DFT results

## amorphous InGaZnO$_4$ quenched at 3 K/ps, Zn atom (neighbours O at 1.91, 2.06 and 2.18 Å; H at 1.66 Å; nearest metal Zn at 2.74 Å; 1.61 Å from the defect) at an O vacancy holding one H (charge +1; as H on metal; the missing O was bonded to 2 Ga and 2 Zn; nearest metals Zn at 1.6 Å, Zn at 2.2 Å, Ga at 2.3 Å, Ga at 2.6 Å and Ga at 3.5 Å)
LAK ΔSCF on r2SCAN geometries results
remark: not checked against measurements; a learned potential made the glass; without the cell's charged background, about 0.2 eV higher per unit of positive charge
core-electron binding energy shift ΔCEBE of Zn 2p from the Zn mean in the defect-free film: 0.60 eV